[r2SCAN+D3(BJ)] hafnium disulfide (space group R-3m, rhombohedral), two-dimensional (2D) nanosheet, 3 layers: conduction-band effective mass = 0.45 m₀
[LDA] hafnium germanate (space group P-42_1m, tetragonal): conduction-band effective mass = 0.43 m₀
[PBEsol] KNa2H3Cl6 (space group C2/m, monoclinic): conduction-band effective mass = 0.46 m₀
[PBEsol] CdHgZn2Se4 (space group Pm) (remark: doubtful: the gap is so narrow that the bands may be inverted): conduction-band effective mass = 0.03 m₀
[PBEsol] Zn3Al2Te6 (space group R3, rhombohedral): conduction-band effective mass = 0.17 m₀
[rVV10] In3Ga3S2Te4 (space group Cm), sheet, 3 layers: conduction-band effective mass = 0.25 m₀
[r2SCAN] Tl2VCl3F3 (space group Fmm2, orthorhombic) (remark: doubtful): conduction-band effective mass = 5.12 m₀
[r2SCAN] beta-sodium disulfide: conduction-band effective mass = 0.52 m₀
[r2SCAN] ordered Ge0.5Si0.5O2 (space group Pc, monoclinic): conduction-band effective mass = 0.59 m₀
[MGGAC] Ba4PI5 (space group C2/m, monoclinic) (remark: doubtful): conduction-band effective mass = 0.57 m₀
[rev-vdW-DF2] WSSe (space group Pmma, orthorhombic), two-dimensional (2D) nanosheet, 4 layers (remark: doubtful): conduction-band effective mass = 0.46 m₀
[N12] Sr2Sn3O8 (space group C2/m, monoclinic): conduction-band effective mass = 0.38 m₀
[r2SCAN+SOC] Cs2SnCl4Br2 (space group I4/mmm, tetragonal): conduction-band effective mass = 0.59 m₀
[r2SCAN+rVV10] Sn4GeS5Se5 (space group Cm, monoclinic): conduction-band effective mass = 0.43 m₀
[PBEsol] ordered Mg0.5Zn0.5Te (space group Pm, monoclinic): conduction-band effective mass = 0.13 m₀
[PBEsol] SrPtH4 (space group Immm): conduction-band effective mass = 0.26 m₀